Calculated properties

| Compound | Case | Functional | Nearest-neighbour B–Mo distance, charge state 0 [angstrom] | Boron displacement from the lattice site in the 0 charge state [angstrom] |
|---|---|---|---|---|
| 2H-MoS₂ | B on the S site | DD-RSH-CAM | 2.08 | 0.62 |